Simulation summary

crystal, symmetry, system, theory, remark, distance of the sulfur atom from its nominal lattice position [angstrom]
C, Fd-3m, "S on C's site, charge +1, 1 unpaired electron", r2SCAN meta-GGA, -, 0.15
Ge, -, "S at a substitutional site, neutral charge state", r2SCAN meta-GGA, "rough, as its electronic state depends on the k-points", 0.03
BN, No. 216, "S atom occupying a N lattice site, charge state +1", r2SCAN meta-GGA, -, 0.00